We ran r²SCAN ΔSCF on r²SCAN+rVV10 geometries on an F atom (bonded to Hf of the surface) of reacted HF (split into F (on Hf) and H (on O)) on hydroxylated monoclinic HfO2(001), with 7.6 bridging OH per nm² (coverage 0.95 per nm²) (remark: its lab check passed, but had no case like this; other products may be lower) and found that its F 1s binding energy (referenced to the vacuum level of the adsorbate-free surface, calibrated to one measured line) is 689.00 eV.